First-principles data

At the binary-encounter-Bethe (BEB) theory on Hartree-Fock orbitals with an ωB97M-V threshold level, gaseous GeMe(OMe)3 (name: trimethoxy(methyl)germane) (remark: not checked against measurements) shows an electron-impact TICS at 10 eV of 0.00130 Å², an electron-impact TICS at 12 eV of 0.201 Å², an electron-impact TICS at 15 eV of 1.35 Å², an electron-impact TICS at 20 eV of 4.77 Å², an electron-impact TICS at 30 eV of 10.7 Å² and an electron-impact TICS at 50 eV of 16.3 Å².

According to binary-encounter-Bethe (BEB) theory on Hartree-Fock orbitals with an ωB97M-V threshold, gaseous Mo(SiMe3)F5 (name: pentafluoro(trimethylsilyl)molybdenum) (remark: not checked against measurements; Hartree-Fock's electronic state may differ from DFT's) has an electron-impact TICS at 10 eV of 0.0270 Å², an electron-impact TICS at 12 eV of 0.223 Å², an electron-impact TICS at 15 eV of 0.780 Å², an electron-impact TICS at 20 eV of 3.48 Å², an electron-impact TICS at 30 eV of 9.61 Å² and an electron-impact TICS at 50 eV of 15.7 Å².

At the binary-encounter-Bethe (BEB) theory on Hartree-Fock orbitals with an ωB97M-V threshold level, gaseous PtI (name: platinum monoiodide) (remark: not checked against measurements; its ionization threshold is unsure; Hartree-Fock's electronic state may differ from DFT's) shows an electron-impact TICS at 10 eV of 0.650 Å², an electron-impact TICS at 12 eV of 1.85 Å², an electron-impact TICS at 15 eV of 4.01 Å², an electron-impact TICS at 20 eV of 6.90 Å², an electron-impact TICS at 30 eV of 10.1 Å² and an electron-impact TICS at 50 eV of 12.0 Å².

At the binary-encounter-Bethe (BEB) theory on Hartree-Fock orbitals with an ωB97M-V threshold level, gaseous TiMeF2 (name: difluoro(methyl)titanium) (remark: not checked against measurements; Hartree-Fock's electronic state may differ from DFT's) shows an electron-impact TICS at 10 eV of 0.0871 Å², an electron-impact TICS at 12 eV of 0.274 Å², an electron-impact TICS at 15 eV of 0.655 Å², an electron-impact TICS at 20 eV of 2.05 Å², an electron-impact TICS at 30 eV of 4.54 Å² and an electron-impact TICS at 50 eV of 6.85 Å².

According to binary-encounter-Bethe (BEB) theory on Hartree-Fock orbitals with an ωB97M-V threshold, gaseous TiCl3(StBu) (name: (tert-butanethiolato)trichlorotitanium) (remark: not checked against measurements; Hartree-Fock's electronic state may differ from DFT's) has an electron-impact TICS at 10 eV of 0.108 Å², an electron-impact TICS at 12 eV of 0.531 Å², an electron-impact TICS at 15 eV of 2.56 Å², an electron-impact TICS at 20 eV of 8.49 Å², an electron-impact TICS at 30 eV of 16.8 Å² and an electron-impact TICS at 50 eV of 23.7 Å².

According to binary-encounter-Bethe (BEB) theory on Hartree-Fock orbitals with an ωB97M-V threshold, gaseous GaMe3(C2H4) (name: (ethylene)trimethylgallium) (remark: not checked against measurements) has an electron-impact TICS at 10 eV of 0.243 Å², an electron-impact TICS at 12 eV of 0.991 Å², an electron-impact TICS at 15 eV of 2.48 Å², an electron-impact TICS at 20 eV of 6.47 Å², an electron-impact TICS at 30 eV of 12.1 Å² and an electron-impact TICS at 50 eV of 16.7 Å².

At the binary-encounter-Bethe (BEB) theory on Hartree-Fock orbitals with an ωB97M-V threshold level, gaseous SnFI2 (name: fluorodiiodotin) (remark: not checked against measurements) shows an electron-impact TICS at 10 eV of 0.145 Å², an electron-impact TICS at 12 eV of 1.15 Å², an electron-impact TICS at 15 eV of 3.70 Å², an electron-impact TICS at 20 eV of 7.25 Å², an electron-impact TICS at 30 eV of 11.4 Å² and an electron-impact TICS at 50 eV of 13.9 Å².

At the binary-encounter-Bethe (BEB) theory on Hartree-Fock orbitals with an ωB97M-V threshold level, gaseous Zn(OH) (name: hydroxozinc) (remark: not checked against measurements) shows an electron-impact TICS at 10 eV of 0.161 Å², an electron-impact TICS at 12 eV of 0.404 Å², an electron-impact TICS at 15 eV of 0.988 Å², an electron-impact TICS at 20 eV of 1.91 Å², an electron-impact TICS at 30 eV of 3.23 Å² and an electron-impact TICS at 50 eV of 4.43 Å².

At the binary-encounter-Bethe (BEB) theory on Hartree-Fock orbitals with an ωB97M-V threshold level, gaseous PbI4 (name: lead tetraiodide) (remark: not checked against measurements; too low, as an outer core shell is left out) shows an electron-impact TICS at 10 eV of 0.571 Å², an electron-impact TICS at 12 eV of 3.64 Å², an electron-impact TICS at 15 eV of 8.99 Å², an electron-impact TICS at 20 eV of 15.6 Å², an electron-impact TICS at 30 eV of 22.4 Å² and an electron-impact TICS at 50 eV of 25.7 Å².

According to binary-encounter-Bethe (BEB) theory on Hartree-Fock orbitals with an ωB97M-V threshold, gaseous GeF2(NH2) (name: amidodifluorogermanium) (remark: not checked against measurements) has an electron-impact TICS at 10 eV of 0.0229 Å², an electron-impact TICS at 12 eV of 0.162 Å², an electron-impact TICS at 15 eV of 0.507 Å², an electron-impact TICS at 20 eV of 1.47 Å², an electron-impact TICS at 30 eV of 3.64 Å² and an electron-impact TICS at 50 eV of 5.81 Å².

According to binary-encounter-Bethe (BEB) theory on Hartree-Fock orbitals with an ωB97M-V threshold, gaseous IrH3 (name: iridium trihydride) (remark: not checked against measurements; its ionization threshold is unsure; Hartree-Fock's electronic state may differ from DFT's; may be too high, from the shift of the highest orbital) has an electron-impact TICS at 10 eV of 0.396 Å², an electron-impact TICS at 12 eV of 1.13 Å², an electron-impact TICS at 15 eV of 2.58 Å², an electron-impact TICS at 20 eV of 4.81 Å², an electron-impact TICS at 30 eV of 7.35 Å² and an electron-impact TICS at 50 eV of 8.98 Å².

At the binary-encounter-Bethe (BEB) theory on Hartree-Fock orbitals with an ωB97M-V threshold level, gaseous ZnMe(nPr) (name: methyl(propyl)zinc) (remark: not checked against measurements) shows an electron-impact TICS at 10 eV of 0.180 Å², an electron-impact TICS at 12 eV of 0.590 Å², an electron-impact TICS at 15 eV of 1.93 Å², an electron-impact TICS at 20 eV of 5.05 Å², an electron-impact TICS at 30 eV of 9.55 Å² and an electron-impact TICS at 50 eV of 13.3 Å².

According to binary-encounter-Bethe (BEB) theory on Hartree-Fock orbitals with an ωB97M-V threshold, gaseous ZnMe2(thf) (name: dimethyl(tetrahydrofuran)zinc) (remark: not checked against measurements) has an electron-impact TICS at 10 eV of 0.215 Å², an electron-impact TICS at 12 eV of 0.702 Å², an electron-impact TICS at 15 eV of 2.29 Å², an electron-impact TICS at 20 eV of 6.34 Å², an electron-impact TICS at 30 eV of 12.7 Å² and an electron-impact TICS at 50 eV of 18.4 Å².

According to binary-encounter-Bethe (BEB) theory on Hartree-Fock orbitals with an ωB97M-V threshold, gaseous YH(OEt)2 (name: diethoxohydridoyttrium) (remark: not checked against measurements; Hartree-Fock's electronic state may differ from DFT's) has an electron-impact TICS at 10 eV of 0.268 Å², an electron-impact TICS at 12 eV of 0.929 Å², an electron-impact TICS at 15 eV of 2.65 Å², an electron-impact TICS at 20 eV of 6.48 Å², an electron-impact TICS at 30 eV of 12.1 Å² and an electron-impact TICS at 50 eV of 17.0 Å².

At the binary-encounter-Bethe (BEB) theory on Hartree-Fock orbitals with an ωB97M-V threshold level, gaseous AlMe2(dmae) (name: (2-dimethylaminoethoxo)dimethylaluminium) (remark: not checked against measurements) shows an electron-impact TICS at 10 eV of 0.250 Å², an electron-impact TICS at 12 eV of 0.760 Å², an electron-impact TICS at 15 eV of 2.48 Å², an electron-impact TICS at 20 eV of 7.12 Å², an electron-impact TICS at 30 eV of 14.4 Å² and an electron-impact TICS at 50 eV of 20.7 Å².

According to binary-encounter-Bethe (BEB) theory on Hartree-Fock orbitals with an ωB97M-V threshold, gaseous tBuBr (name: tert-butyl bromide) (remark: not checked against measurements) has an electron-impact TICS at 10 eV of 0.0462 Å², an electron-impact TICS at 12 eV of 0.759 Å², an electron-impact TICS at 15 eV of 2.22 Å², an electron-impact TICS at 20 eV of 5.52 Å², an electron-impact TICS at 30 eV of 10.3 Å² and an electron-impact TICS at 50 eV of 14.1 Å².

At the binary-encounter-Bethe (BEB) theory on Hartree-Fock orbitals with an ωB97M-V threshold level, gaseous In(O2CH)2 (name: bis(formato)indium) (remark: not checked against measurements) shows an electron-impact TICS at 10 eV of 0.134 Å², an electron-impact TICS at 12 eV of 0.330 Å², an electron-impact TICS at 15 eV of 0.997 Å², an electron-impact TICS at 20 eV of 2.84 Å², an electron-impact TICS at 30 eV of 6.36 Å² and an electron-impact TICS at 50 eV of 10.2 Å².

At the binary-encounter-Bethe (BEB) theory on Hartree-Fock orbitals with an ωB97M-V threshold level, gaseous Mo(tBu)Cl5 (name: (tert-butyl)pentachloromolybdenum) (remark: not checked against measurements; Hartree-Fock's electronic state may differ from DFT's) shows an electron-impact TICS at 10 eV of 0.0926 Å², an electron-impact TICS at 12 eV of 0.565 Å², an electron-impact TICS at 15 eV of 3.23 Å², an electron-impact TICS at 20 eV of 9.97 Å², an electron-impact TICS at 30 eV of 19.6 Å² and an electron-impact TICS at 50 eV of 27.6 Å².

According to binary-encounter-Bethe (BEB) theory on Hartree-Fock orbitals with an ωB97M-V threshold, gaseous GeMe3(OtBu) (name: (tert-butoxy)trimethylgermane) (remark: not checked against measurements) has an electron-impact TICS at 10 eV of 0.124 Å², an electron-impact TICS at 12 eV of 0.537 Å², an electron-impact TICS at 15 eV of 2.11 Å², an electron-impact TICS at 20 eV of 7.41 Å², an electron-impact TICS at 30 eV of 15.4 Å² and an electron-impact TICS at 50 eV of 22.2 Å².

At the binary-encounter-Bethe (BEB) theory on Hartree-Fock orbitals with an ωB97M-V threshold level, gaseous WHCl (name: chlorohydridotungsten) (remark: not checked against measurements; Hartree-Fock's electronic state may differ from DFT's) shows an electron-impact TICS at 10 eV of 0.323 Å², an electron-impact TICS at 12 eV of 0.861 Å², an electron-impact TICS at 15 eV of 2.36 Å², an electron-impact TICS at 20 eV of 4.79 Å², an electron-impact TICS at 30 eV of 7.52 Å² and an electron-impact TICS at 50 eV of 9.29 Å².

According to binary-encounter-Bethe (BEB) theory on Hartree-Fock orbitals with an ωB97M-V threshold, gaseous GeMe3(OAc) (name: (acetato)trimethylgermane) (remark: not checked against measurements) has an electron-impact TICS at 10 eV of 0.0378 Å², an electron-impact TICS at 12 eV of 0.621 Å², an electron-impact TICS at 15 eV of 1.86 Å², an electron-impact TICS at 20 eV of 5.87 Å², an electron-impact TICS at 30 eV of 12.1 Å² and an electron-impact TICS at 50 eV of 17.5 Å².

At the binary-encounter-Bethe (BEB) theory on Hartree-Fock orbitals with an ωB97M-V threshold level, gaseous AlMe2(nBu) (name: butyldimethylaluminium) (remark: not checked against measurements) shows an electron-impact TICS at 10 eV of 0.169 Å², an electron-impact TICS at 12 eV of 0.728 Å², an electron-impact TICS at 15 eV of 2.46 Å², an electron-impact TICS at 20 eV of 7.10 Å², an electron-impact TICS at 30 eV of 13.7 Å² and an electron-impact TICS at 50 eV of 18.9 Å².

According to binary-encounter-Bethe (BEB) theory on Hartree-Fock orbitals with an ωB97M-V threshold, gaseous GaH2I (name: dihydridoiodogallium) (remark: not checked against measurements) has an electron-impact TICS at 10 eV of 0.0983 Å², an electron-impact TICS at 12 eV of 0.937 Å², an electron-impact TICS at 15 eV of 2.64 Å², an electron-impact TICS at 20 eV of 4.98 Å², an electron-impact TICS at 30 eV of 7.57 Å² and an electron-impact TICS at 50 eV of 9.09 Å².

At the binary-encounter-Bethe (BEB) theory on Hartree-Fock orbitals with an ωB97M-V threshold level, gaseous Al(SiH3)3 (name: tris(silyl)aluminium) (remark: not checked against measurements) shows an electron-impact TICS at 10 eV of 0.459 Å², an electron-impact TICS at 12 eV of 1.51 Å², an electron-impact TICS at 15 eV of 4.08 Å², an electron-impact TICS at 20 eV of 8.60 Å², an electron-impact TICS at 30 eV of 14.2 Å² and an electron-impact TICS at 50 eV of 17.2 Å².

According to binary-encounter-Bethe (BEB) theory on Hartree-Fock orbitals with an ωB97M-V threshold, gaseous Se(vinyl)Cl (name: chloro(vinyl)selenium) (remark: not checked against measurements) has an electron-impact TICS at 10 eV of 0.322 Å², an electron-impact TICS at 12 eV of 0.810 Å², an electron-impact TICS at 15 eV of 2.23 Å², an electron-impact TICS at 20 eV of 4.92 Å², an electron-impact TICS at 30 eV of 8.56 Å² and an electron-impact TICS at 50 eV of 11.4 Å².

According to binary-encounter-Bethe (BEB) theory on Hartree-Fock orbitals with an ωB97M-V threshold, gaseous ZnMe2(NHMe2) (name: (dimethylamine)dimethylzinc) (remark: not checked against measurements) has an electron-impact TICS at 10 eV of 0.270 Å², an electron-impact TICS at 12 eV of 0.863 Å², an electron-impact TICS at 15 eV of 2.30 Å², an electron-impact TICS at 20 eV of 5.82 Å², an electron-impact TICS at 30 eV of 11.2 Å² and an electron-impact TICS at 50 eV of 15.8 Å².

At the binary-encounter-Bethe (BEB) theory on Hartree-Fock orbitals with an ωB97M-V threshold level, gaseous CClI (name: chloroiodomethylene) (remark: not checked against measurements) shows an electron-impact TICS at 10 eV of 0.134 Å², an electron-impact TICS at 12 eV of 0.848 Å², an electron-impact TICS at 15 eV of 2.23 Å², an electron-impact TICS at 20 eV of 4.67 Å², an electron-impact TICS at 30 eV of 7.66 Å² and an electron-impact TICS at 50 eV of 9.73 Å².

According to binary-encounter-Bethe (BEB) theory on Hartree-Fock orbitals with an ωB97M-V threshold, gaseous Ir(NO) (name: nitrosyliridium) (remark: not checked against measurements; its ionization threshold is unsure; Hartree-Fock's electronic state may differ from DFT's) has an electron-impact TICS at 10 eV of 0.407 Å², an electron-impact TICS at 12 eV of 1.40 Å², an electron-impact TICS at 15 eV of 2.88 Å², an electron-impact TICS at 20 eV of 4.77 Å², an electron-impact TICS at 30 eV of 7.38 Å² and an electron-impact TICS at 50 eV of 9.43 Å².

According to binary-encounter-Bethe (BEB) theory on Hartree-Fock orbitals with an ωB97M-V threshold, gaseous InCl2(NH3) (name: amminedichloroindium) (remark: not checked against measurements) has an electron-impact TICS at 10 eV of 0.266 Å², an electron-impact TICS at 12 eV of 0.644 Å², an electron-impact TICS at 15 eV of 2.57 Å², an electron-impact TICS at 20 eV of 5.54 Å², an electron-impact TICS at 30 eV of 9.41 Å² and an electron-impact TICS at 50 eV of 12.6 Å².

According to binary-encounter-Bethe (BEB) theory on Hartree-Fock orbitals with an ωB97M-V threshold, gaseous SiF(NH2)3 (name: triaminofluorosilane) (remark: not checked against measurements) has an electron-impact TICS at 10 eV of 0.0491 Å², an electron-impact TICS at 12 eV of 0.353 Å², an electron-impact TICS at 15 eV of 1.18 Å², an electron-impact TICS at 20 eV of 3.02 Å², an electron-impact TICS at 30 eV of 6.41 Å² and an electron-impact TICS at 50 eV of 9.64 Å².

At the binary-encounter-Bethe (BEB) theory on Hartree-Fock orbitals with an ωB97M-V threshold level, gaseous SnClI (name: chloroiodotin) (remark: not checked against measurements) shows an electron-impact TICS at 10 eV of 0.151 Å², an electron-impact TICS at 12 eV of 1.26 Å², an electron-impact TICS at 15 eV of 3.60 Å², an electron-impact TICS at 20 eV of 6.92 Å², an electron-impact TICS at 30 eV of 10.5 Å² and an electron-impact TICS at 50 eV of 12.6 Å².

According to binary-encounter-Bethe (BEB) theory on Hartree-Fock orbitals with an ωB97M-V threshold, gaseous Mo(NtBu)2H2 (name: bis(tert-butylimido)dihydridomolybdenum) (remark: not checked against measurements; Hartree-Fock's electronic state may differ from DFT's) has an electron-impact TICS at 10 eV of 0.183 Å², an electron-impact TICS at 12 eV of 0.820 Å², an electron-impact TICS at 15 eV of 3.15 Å², an electron-impact TICS at 20 eV of 9.65 Å², an electron-impact TICS at 30 eV of 19.3 Å² and an electron-impact TICS at 50 eV of 27.5 Å².